Simulation summary

LAK on r²SCAN geometries predicts that a Zn atom (bonded to 4 O at 1.97 to 2.02 Å) in amorphous InGaZnO4 of low density (5.53 g/cm³) (defect-free, quenched sample 8) (remark: such values missed their lab check; a learned potential made the glass) has a quadrupole coupling C_Q of ⁶⁷Zn of -18.4 MHz.